Q: What does HSE06 on r2SCAN geometries give for an O atom (bonded to 1 In, 1 Ga and 1 Zn at 1.90 to 2.11 Å) in glassy InGaZnO4 (pristine, quenched model 4) (remark: such values missed their lab check; a learned potential made the glass)?
A: The ¹⁷O quadrupolar coupling constant C_Q is 5.18 MHz.